Computed values

monoclinic HfSi3S8 (C2/m)
functional: LDA
calculated Eg^dir: 0.391 eV

anhydrous phase B (Mg14Si5O24), +1% biaxial strain in the (001) plane
functional: HISS
calculated Eg^dir: 7.777 eV

orthorhombic KMg3CdP3 (Pmm2)
functional: HSE06
calculated Eg^dir: 2.134 eV

C8O4S2 (Pnnm), on the lattice of C8O4Se2
functional: PBEsol
calculated Eg^dir: 1.394 eV

tetragonal Ba2HfO4 (I4/mmm), -1% biaxial strain in the (110) plane
functional: HSE06@PBE
calculated Eg^dir: 5.187 eV

tetragonal Sr3Ga2Cu2O5Se2 (I4/mmm)
functional: HSE06
calculated Eg^dir: 1.097 eV

YAP (YAlO3)
functional: HSE06
calculated Eg^dir: 7.481 eV

trigonal SrPbZn2O2S2 (P3m1)
functional: B3LYP
calculated Eg^dir: 3.754 eV